First-principles data

Formula; Symmetry; Case; Theory; Remark; Result
ZrTe2; No. 194; -; PBE+D3(BJ); doubtful; DOS within ~0.2 eV of EF 0.334 states/eV per atom
CaCuH3; No. 221; -; PBEsol; -; "DOS within ~0.2 eV of EF 0.041 states/eV per atom; GH 51.30 GPa; Young's modulus E in the Hill approximation 127.6 GPa; c11 144.6 GPa; c12 52.11 GPa; c44 54.98 GPa"
CuBiOTe; No. 129; +1% isotropic strain within the (001) plane; PBE; -; "DOS within ~0.2 eV of EF 0.093 states/eV per atom; strain energy Es 1.280 meV atom⁻¹; mean in-plane stress σ∥ (positive = tensile) 1.121 GPa"
TaMo; No. 65; [100], [010] shear strain component = +3.6%; LDA; -; "DOS within ~0.2 eV of EF 0.635 states/eV per atom; average vF 7.277 10⁵ m/s; strain energy Es 3.717 meV atom⁻¹; σ_shear 2.113 GPa"